Calculations on RuCl₂(CO)₃* → RuCl₂(CO)₂* + CO* on Al/Ru-terminated RuAl(110) with rev-vdW-DF2 (remark: the barrier may be too low, as DFT didn't follow the whole path; it probably has a faster way to split) yield a Ru-C bond length in the transition state (breaking bond) of 2.65 angstrom, an imaginary frequency of the transition state (magnitude, rigid slab) of 147 cm^-1, a net atomic Bader charges summed over the adsorbate in the transition state of -2.15 e and a ZPE correction to Ea,fwd of -0.01 eV.